sodalite-type Li$_4$Be$_3$As$_3$O$_{12}$Cl was studied in DFT (r2SCAN), where its highest nuclear quadrupole resonance frequency of oxygen equals 2.35 MHz and its electric field gradient (EFG) V$_{zz}$ at chlorine nuclei equals 0.00 ×10²¹ V/m².
In$_3$Nb$_4$Sc$_2$C$_3$ (space group C2/c) was studied in DFT (r2SCAN), where its indium 5p occupation number per atom equals 2.2, its band center ε_5p − E$_F$ of occupied In states equals -2.86 eV, its carbon 2p occupation number per atom equals 3.2 and its band center ε_2p − E$_F$ of occupied C states equals -4.07 eV.